First-principles data

We ran HSE06 on TlRa₂LaCu₂O₇ (space group Pmm2) and found that its theoretical band gap is 2.26 eV.

When ScRh₃Zn₂ (space group P3̄m1) is calculated with r2SCAN, the elastic constant (C11) is 285 GPa, the elastic constant (C12) is 128 GPa, the elastic constant (C13) is 115 GPa, the elastic constant (C33) is 301 GPa, the elastic constant (C44) is 65.0 GPa and the elastic constant (C14) is 15.6 GPa.

When Tl₂ScInF₆ (space group R3̄) is calculated with r2SCAN + spin-orbit coupling, the valence spin splitting is 0.00 meV, the valence spin splitting coefficient α is 0.00 eV Å, the conduction spin splitting is 0.00 meV and the conduction spin splitting coefficient α is 0.00 eV Å.

We ran r2SCAN on BaMgIn₁₁ (space group C2/m) and found that its electrons per atom (filled shells, Ba 5p) is 6.0, its band centre from the Fermi level (filled shells, Ba 5p) is -14.43 eV, its electrons per atom (filled shells, In 5s) is 1.3, its band centre from the Fermi level (filled shells, In 5s) is -4.85 eV, its electrons per atom (filled shells, In 5p) is 1.9 and its band centre from the Fermi level (filled shells, In 5p) is -3.30 eV.

We ran r2SCAN+rVV10 on MnSbSe₄ (space group C2/m) and found that its shear modulus is 19.5 GPa, its Young's modulus is 49.6 GPa, its Poisson ratio is 0.27, its density is 5.70 g/cm³, its hydrostatic bulk modulus is 30.1 GPa and its universal anisotropy index is 3.4.

When K₃Tl₂S₄ (space group C2/c) is calculated with r2SCAN+rVV10, the states at Fermi level with spin-orbit coupling is 0.48 per eV per atom.

We ran r2SCAN on Nb₄V₂Zn₃C₃ (space group C2/c) and found that its nearest neighbours (V–C) is 2.03 Å, its nearest neighbours (Nb–C) is 2.16 Å and its nearest neighbours (Zn–Zn) is 2.62 Å.

We ran r2SCAN on LaNiCu₄ (space group P6̄m2) (remark: metallic, and in good metals electrons carry most of the heat) and found that its electronic thermal conductivity by Wiedemann Franz at 300 K is 34 W/(m K), its bulk over shear modulus is 2.84, its longitudinal sound speed is 4.57 km/s, its transverse sound speed is 2.24 km/s, its mean sound speed is 2.51 km/s, its Debye temperature is 302 K and its minimum lattice thermal conductivity is 0.82 W/(m K). Experimentally, LaNiCu4 (Haucke compound, P6/mmm) has a Debye temperature of 295 K (polycrystal, calorimetric, low-temperature calorimetry).